compound  system  method  remark  result
Al(acac)I2 adspecies on the (110) surface of Al/Ir-terminated IrAl  acac: acetylacetonate  rev-vdW-DF2  some starts fell apart, so it may be short-lived  nearest-neighbour Al_ads–Ir_surf distance 2.41 Å; d_min(Al_ads-Al_surf) 2.85 Å; nearest-neighbour C_ads–Ir_surf distance 2.14 Å; nearest-neighbour O_ads–Al_surf distance 1.98 Å; nearest-neighbour O_ads–Ir_surf distance 2.22 Å; nearest-neighbour I_ads–Ir_surf distance 2.77 Å
Al(acac) adsorbed on Ir(111)  acac: acetylacetonate  rev-vdW-DF2  -  nearest-neighbour Al_ads–Ir_surf distance 2.43 Å; longest C-C bond length in the adsorbate 1.49 Å; Al–O bond distance in the adsorbate 1.82 Å; C–O bond distance in the adsorbate 1.30 Å